- (110)-oriented rock salt AgCl surface (Fm-3m), 11.9 Å film: r²SCAN ionization energy 5.94 eV; vs experiment: AgCl (Fm-3m): ionisation energy = 6 eV (photoemission threshold)
- rhombohedral PtCuAl4 (R-3m): PET-MAD-S 1.6 (machine-learned potential) lowest optical phonon at the zone centre (negative if imaginary) 96.10 cm⁻¹